First-principles data

Calculations on Al on Y's site next to N on O's site in cubic Y2O3 (space group Ia-3) (charge 0, C1 symmetry, local vibrational mode: the highest of 2) with DFT (r2SCAN) (remark: may lie within the host's longitudinal optical band) yield a mode kinetic energy fraction on O at 3.04 Å from the defect's N of 0.16, a mode kinetic energy fraction on O at 1.84 Å from the defect's Al of 0.13, a kinetic energy distribution (KED) fraction for the Al atom in the defect of 0.12, a mode kinetic energy fraction on O at 2.81 Å from the defect's N of 0.10 and a kinetic energy distribution (KED) fraction for the N atom in the defect of 0.04.
With PBEsol ΔSCF on r²SCAN geometries, we obtain for the vacancy-vacancy pair (Vac<sub>Ga</sub>–Vac<sub>P</sub>) in GaP (charge 0, atom: P with 3 Ga at 2.31 to 2.33 Å, 2.1 Å from the defect) (remark: such values missed their lab check, which had only other elements; one k-point can split like atoms by about 0.3 eV) a change in phosphorus 2p binding energy from its perfect-crystal value of -0.83 eV.
With ωB97X-D3(BJ), we obtain for the transition state of the gas-phase ligand exchange PtH(CH3)(cod) + SiH4 → PtH2(cod) + SiH3CH3 (singlet path, step 1 of 2; cod: 1,5-cyclooctadiene) a Si–C distance (bond formed in the reaction) of 3.05 Å and a Mayer bond order of the Si–C bond formed in the reaction of 0.04.
With DD-r²SCAN, we obtain for a carbon atom occupying an oxygen lattice site in hexagonal La<sub>2</sub>O<sub>3</sub> (μ<sub>tot</sub>(q = +6) = 0 μB, μ<sub>tot</sub>(q = +5) = 1 μB, q = +6 in a metastable atomic configuration) (remark: one charge is never the lowest (negative U); an unsure charge correction; such values missed their lab check) a full width at half maximum of the emission band at 0 K for electron capture at charge +6 of 0.42 eV.